Simulation summary

We ran SevenNet-0 (machine-learned potential) on K2O6IBr (R3m) (remark: doubtful: the cell and its end members may not have kept one structure) and found that its energy relative to the composition-weighted average of KO3Br and KO3I in their R3m forms is 4.041 meV per atom.

We ran PBEsol on orthorhombic RaSrCdSb2 (Cmc21, #36) and found that its cell volume per atom is 35.2 Å3/atom.